Computed values

crystal, space group, case, functional, remark, result
aqueous complexation reaction [Zn(H2O)6]2+ + C3H4N2 = [Zn(C3H4N2)(H2O)5]2+ + H2O, -, "ligand, in any protonation state: imidazole", ωB97M-V/C-PCM//B3LYP-D4 with no outer waters, the same calculation in ωB97M-V/SMD missed its lab check, log stability constant (log₁₀ K) at 25 °C 3.2
bilayer of H-MoSTe (Te-Mo-S from the bottom) on WSe2 midway between AbA BaB and AbA CbC stacking, -, "stacking listed bottom to top, anions in uppercase, layers strained to a common in-plane lattice constant", HSE06-D3(BJ) on r2SCAN+rVV10 geometries, "not checked against measurements; sensitive to the layer spacing, which this method didn't relax", energy relative to AbA BaB stacking 55.18 meV per unit cell
Al(CH3)3Cl* on Al-terminated RuAl(100), -, -, r2SCAN+rVV10//rev-vdW-DF2, the same calculation in rev-vdW-DF2 missed its lab check; an adsorbate has partly split, "reaction energy to form it from solid aluminum and gaseous CH4, HCl and H2 -1.43 eV"
amorphous SiO2 with 4.1 OH per nm², -, "methoxo(methyl)bis(methylcyclopentadienyl)hafnium adsorbed on a full inhibitor layer of (dimethylamino)trimethylsilane (bound by SiMe3(NMe2) + H* → SiC3H9* + C2H7N; 2.8 per nm²), 1.45 nm² cell", transition-state theory on rev-vdW-DF2//r2SCAN+rVV10, not checked against measurements; one patch of a glass that a learned potential made; the slab has a lower form; with estimated vibrations, log10 k_des (k_des in s⁻¹) for desorption of the intact molecule at 150 °C 12.6
glassy InGaZnO4, -, "O atom (bonded to 2 In and 2 Zn; 2.65 Å from the defect) at an O vacancy holding one H (charge -1; as H on metal; the missing O was bonded to 1 In, 2 Ga and 1 Zn; nearest metals Ga at 2.0 Å, Zn at 2.0 Å, Ga at 2.2 Å, In at 2.4 Å and Zn at 3.3 Å)", HSE06 on r2SCAN geometries, "such values missed their lab check; a learned potential made the glass; it may ionize in a larger cell; metals trap two of the electrons, and in HSE06 such forms are almost never as stable as charge +1", nuclear quadrupole coupling constant C_Q of ¹⁷O -2.85 MHz
alpha-alumina, R-3c, "Va(Al)–H(i) center, charge -2, C1 symmetry, atom: the defect's H, with 1 O as neighbours", r²SCAN, -, on-site IFC along the stiffest principal axis (rest of the lattice fixed) 39.9 eV/Å²; second-largest eigenvalue of the single-atom Hessian (all other atoms frozen) 3.85 eV/Å²; minimum principal value of the onsite force-constant tensor Φii (all other atoms clamped) 2.67 eV/Å²; harmonic ZPE(H) − ZPE(D) 91 meV
(2×1)-reconstructed Si(100) carrying one H on every dimer atom and 5.1 adsorbed HCl/nm², -, "removal of one surface atom as SiCl3(g), 1.18 nm² slab cell", rev-vdW-DF2//r2SCAN+rVV10, "not checked against measurements; a rebuilt layer, which a real surface needn't reach; an upper bound", "minimum removal energy over the sites sampled, any ligands coming from the surface 3.14 eV"
bare Ru(0001), -, "C atom (bonded to 3 H and Ga, and to Ru of the surface; one of 3 alike) of intact adsorbed GaMe3, coverage 0.99 per nm²", RPBE ΔSCF on r2SCAN+rVV10 geometries, "its lab check passed, but had no case like this; at best metastable, as a reacted form is lower", C 1s XPS peak position on a Fermi-referenced binding-energy scale calibrated with one measured line 283.45 eV
"adsorbed AlCl3 on hydroxylated bixbyite-type In2O3(111), 3.4 bridging OH/nm²", -, "intact molecule, surface coverage 0.56 nm^-2", r2SCAN+rVV10, "at best metastable, as a reacted form is lower in r2SCAN+rVV10", "q_ads (Bader, net) 0.05 e; vacuum level shift upon adsorption 0.76 eV"
polar orthorhombic (Pca21) Hf0.5Zr0.5O2 with Sr on 3.12% of the cation sites and compensating vacancies on 1.56% of the O sites, -, "(001)-oriented film, ε = +3% (biaxial), one Zr16Hf15SrO63 special quasirandom structure, monodomain, x1 along the long cell axis, x3 along P referenced to fluorite", PBEsol, not checked against measurements, second-order elastic constant C11 110 GPa; second-order elastic constant C22 304 GPa; second-order elastic constant C33 303 GPa; second-order elastic constant C23 85 GPa; second-order elastic constant C13 29 GPa; second-order elastic constant C12 7 GPa
gas-phase electron-impact dissociative ionization TaCl3(OH) + e⁻ → Cl⁺ + TaCl2(OH) + 2e⁻, -, -, PBE0-D3(BJ)//ωB97X-D3(BJ), not checked against measurements; a ground state's spin is unsure, minimum energy thermochemically required for the reaction at 0 K 17.32 eV
B transport along the Σ11 (113)/[1-10] symmetric tilt grain boundary in face-centred cubic Rh, -, -, RPBE, the same calculation in r2SCAN missed its lab check, "Arrhenius activation energy for diffusion along [1-10], including any point-defect formation term 1.81 eV; Arrhenius activation energy for diffusion along [33-2], including any point-defect formation term 2.13 eV; activation energy in the easiest direction minus the bulk value -0.24 eV; effective boundary activation energy with segregation, Qgb + E_seg, minus the bulk activation energy (lowest-Q direction) -0.99 eV"
"an As dangling bond (backed by one As, one Ga and one In) near the interface of Al2O3 on As-terminated In0.5Ga0.5As(001)", -, "1.3 Å into the In0.5Ga0.5As from interface 1, the upper As-terminated (001) face of In0.5Ga0.5As against Al2O3, total charge 0, reaction: As• + H2O → As-OH + H", HISS, "one path at one site in one model; the released atom ends up bonded, not free; an end point may not be fully relaxed; may include a change elsewhere in the stack; more than one step, with one saddle converged; not checked against measurements", reverse activation energy 0.98 eV
perovskite-phase SrTiO3 with Ba occupying 3 of the Sr sites in 4 formula units, -, "lowest arrangement found, (001) film at +1% biaxial strain, space group Pmm2, pseudocubic axes a ≤ b", PBEsol on r2SCAN+rVV10 geometries, not checked against measurements; for one orientation of the dopants, mean Born effective charge Z*aa of Ba 2.81 e; average Z*bb(Ba) 2.81 e; mean Ba Born charge Z* parallel to the c axis 2.73 e; mean Born effective charge Z*aa of Sr 2.63 e; average Z*bb(Sr) 2.63 e; mean Sr Born charge Z* parallel to the c axis 2.58 e
WSi2, I4/mmm, "Cu on W's site, rich limits set by the pure elements or spontaneous vacancies, ignoring other compounds", PBEsol on r2SCAN geometries, not checked against measurements; may not be converged with the cell's size, "defect formation energy of dissolved Cu, W-rich chemical potentials, bulk Cu reference 2.88 eV; defect formation energy of dissolved Cu, Si-rich chemical potentials, bulk Cu reference 1.54 eV"
Si2N2O (disilicon dinitride oxide), Cmc21, "H(i), minimum-energy configuration at every charge state", DD-r2SCAN, not checked against measurements, "minimum eigenvalue of the elastic dipole tensor P(q = +1), electron chemical potential at the VBM (positive for a defect that expands the host) -5.0 eV; middle of the three eigenvalues of the elastic dipole P, charge state q = +1, Fermi level pinned at the VBM, P > 0 for expansion -3.2 eV; largest principal value of the elastic dipole tensor in charge state +1 with the Fermi level at the VBM (positive for lattice expansion) -2.1 eV"